First-principles data

compound & system & method & remark & result \\
\hline
2-atom cluster of copper on an α-cristobalite SiO$_{2}$(101) slab terminated with 4.9 single silanols nm⁻² & minimum-energy configuration found, non-reacted with the surface & DFT (PBEsol) & the same calculation in r2SCAN+rVV10 missed its lab check; the intact adatom is only metastable & average adatom–adatom binding energy per atom of the cluster, isolated-adatom reference (positive = attractive) 1.22 eV; energy to remove one atom from the cluster as an isolated adatom 2.45 eV \\
Fe_3 on H-terminated Si(100)-(2×1), one H per dimer atom & lowest-energy structure found, surface reactions included & r2SCAN+rVV10 & this method missed its lab check; an atom lies within the surface; it reacts with the surface, and a lower structure may well be missing & average adatom–adatom binding energy per atom of the cluster, isolated-adatom reference (positive = attractive) 0.10 eV; formation energy per metal atom (reference: bulk metal) 1.58 eV; E$_{b}$ = (E$_{slab}$ + n E$_{atom}$ − E$_{cluster}$/slab)/n 3.31 eV \\